Simulation summary

We ran DD-r²SCAN on the vacancy-Y pair ($\mathrm{v_{Al}}$–$\mathrm{Y_{Al}}$) in aluminum nitride (net spin 2 μB at charge -1 and 1 μB at charge -2, in a metastable form at charge -2) (remark: such barriers missed their lab check, and real ones can be far lower) and found that its Marcus activation energy for electron capture by the defect in charge state -1 is 2.38 eV and its E$_b$ (Marcus), hole capture, q = -2 is 1.37 eV.

When interstitial Fe in 4H-SiC (P63mc) (net spin 3 μB at charge +1 and 2 μB at charge 0, in a metastable form at charge +1) is calculated with r2SCAN meta-GGA (remark: the carrier changes its orbital on the way; such barriers missed their lab check, and real ones can be far lower), the Marcus activation energy for electron capture by the defect in charge state +1 is 1.11 eV and the E$_b$ (Marcus), hole capture, q = 0 is 0.39 eV.

When a missing Ga atom ($\mathrm{v_{Ga}}$) in gallium arsenide (net spin 1 μB at charge -2 and 0 μB at charge -3) is calculated with r2SCAN meta-GGA (remark: from an extrapolated curve; such barriers missed their lab check, and real ones can be far lower), the Marcus activation energy for electron capture by the defect in charge state -2 is 0.16 eV, the classical hole-capture energy barrier from the crossing of the configuration-coordinate curves, initial charge -3 is 0.81 eV and the E$_b$ (Marcus), hole capture, q = -3 is 0.44 eV.

When a substitutional Na impurity at the Hf site ($\mathrm{Na_{Hf}}$) in baddeleyite-type hafnium oxide (net spin 1 μB at charge 0 and 0 μB at charge -1, in a metastable form at charge -1) is calculated with DD-r²SCAN (remark: one vibration describes it poorly; such barriers missed their lab check, and real ones can be far lower), the Marcus activation energy for electron capture by the defect in charge state 0 is 1.29 eV.

When a vacancy of O in bixbyite In2O3 (Ia-3) (net spin 0 μB at charge +2 and 1 μB at charge +1) is calculated with r2SCAN meta-GGA (remark: one charge would lose its carrier to a band; the host also self-traps holes; from an extrapolated curve; such barriers missed their lab check, and real ones can be far lower), the E$_b$ (Marcus), hole capture, q = +1 is 1.19 eV.

When a vacancy of O in hexagonal La2O3 (P-3m1) (on the O site with 4 La neighbours at a mean 2.39 Å, net spin 0 μB at charge +2 and 1 μB at charge +1, in a metastable form at charge +1) is calculated with DD-r²SCAN (remark: the host also self-traps holes; such barriers missed their lab check, and real ones can be far lower), the E$_b$ (Marcus), hole capture, q = +1 is 2.02 eV.

When a substitutional Au impurity at the Ga site ($\mathrm{Au_{Ga}}$) in gallium phosphide (net spin 1 μB at charge -1 and 0 μB at charge -2) is calculated with DD-r²SCAN (remark: such barriers missed their lab check, and real ones can be far lower), the Marcus activation energy for electron capture by the defect in charge state -1 is 2.25 eV and the E$_b$ (Marcus), hole capture, q = -2 is 1.49 eV.

When an interstitial N atom ($\mathrm{N_{i}}$) in alpha-quartz silica (P3$_2$21) (net spin 1 μB at charge -2 and 0 μB at charge -3, in a metastable form at charge -2) is calculated with HSE06 hybrid DFT (remark: one charge is never the lowest (negative U); an unsure charge correction; the carrier moves to other atoms on the way, and a lower barrier may exist; one vibration describes it poorly; such barriers missed their lab check, and real ones can be far lower), the E$_b$ (Marcus), hole capture, q = -3 is 1.42 eV.

We ran DD-r²SCAN on a substitutional Pd impurity at the Si site ($\mathrm{Pd_{Si}}$) in beta-silicon nitride (net spin 2 μB at charge -2 and 1 μB at charge -3) (remark: other motions may carry the capture; such barriers missed their lab check, and real ones can be far lower) and found that its Marcus activation energy for electron capture by the defect in charge state -2 is 0.34 eV.

When Si on N's site in wurtzite GaN (P63mc) (net spin 0 μB at charge +5 and 1 μB at charge +4) is calculated with HISS (remark: it has rearranged away from the named sites; one charge is never the lowest (negative U); the same atoms are lower as another defect; an unsure charge correction; the carrier changes its orbital on the way; such barriers missed their lab check, and real ones can be far lower), the Marcus activation energy for electron capture by the defect in charge state +5 is 0.94 eV, the classical hole-capture energy barrier from the crossing of the configuration-coordinate curves, initial charge +4 is 0.08 eV and the E$_b$ (Marcus), hole capture, q = +4 is 0.00 eV.

We ran HISS on a vacancy of Ge in diamond-cubic Ge (Fd-3m) (net spin 1 μB at charge -1 and 2 μB at charge -2, in a metastable form at charge -1) (remark: the spin is unsure; such barriers missed their lab check, and real ones can be far lower) and found that its Marcus activation energy for electron capture by the defect in charge state -1 is 0.27 eV and its E$_b$ (Marcus), hole capture, q = -2 is 0.47 eV.

When the vacancy-vacancy pair ($\mathrm{v_{O}}$–$\mathrm{v_{O}}$) in monoclinic gallium oxide (on the O site with 3 Ga neighbours at a mean 1.91 Å and the O site with 3 Ga neighbours at a mean 1.87 Å, net spin 1 μB at charge +1 and 0 μB at charge 0, in a metastable form at charge 0) is calculated with HISS (remark: one charge is never the lowest (negative U); one vibration describes it poorly; the host also self-traps holes; such barriers missed their lab check, and real ones can be far lower), the E$_b$ (Marcus), hole capture, q = 0 is 1.00 eV.

When a missing Si atom ($\mathrm{v_{Si}}$) in hafnium silicate (I4$_1$/amd) (net spin 3 μB at charge +1 and 2 μB at charge 0) is calculated with HSE06 hybrid DFT (remark: the same atoms are lower as another defect; the spin is unsure; the carrier changes its orbital on the way; a real capture probably passes through an excited state; such barriers missed their lab check, and real ones can be far lower), the E$_b$ (Marcus), hole capture, q = 0 is 0.01 eV.

We ran r2SCAN meta-GGA on the O-H pair ($\mathrm{O_{i}}$–$\mathrm{H_{i}}$) in silicon (net spin 0 μB at charge +1 and 1 μB at charge 0) (remark: one charge is never the lowest (negative U); such barriers missed their lab check, and real ones can be far lower) and found that its Marcus activation energy for electron capture by the defect in charge state +1 is 0.04 eV and its E$_b$ (Marcus), hole capture, q = 0 is 1.82 eV.

When the H-vacancy pair ($\mathrm{H_{i}}$–$\mathrm{v_{O}}$) in IGZO (P2/m) (with its cations ordered, on the O site with 3 In + 1 Zn neighbours at a mean 2.12 Å, net spin 1 μB at charge +2 and 0 μB at charge +1, in a metastable form at charge +1) is calculated with HISS (remark: one charge is never the lowest (negative U); the pair isn't bound at some charges; one vibration describes it poorly; such barriers missed their lab check, and real ones can be far lower), the Marcus activation energy for electron capture by the defect in charge state +2 is 0.00 eV, the classical hole-capture energy barrier from the crossing of the configuration-coordinate curves, initial charge +1 is 0.62 eV and the E$_b$ (Marcus), hole capture, q = +1 is 0.56 eV.

We ran HSE06 hybrid DFT on a substitutional Te impurity at the O site ($\mathrm{Te_{O}}$) in monoclinic zirconia (P2$_1$/c) (on the O site with 3 Zr neighbours at a mean 2.09 Å, net spin 1 μB at charge +1 and 0 μB at charge 0) (remark: it has rearranged away from the named sites; one charge is never the lowest (negative U); the host also self-traps holes; such barriers missed their lab check, and real ones can be far lower) and found that its E$_b$ (Marcus), hole capture, q = 0 is 0.64 eV.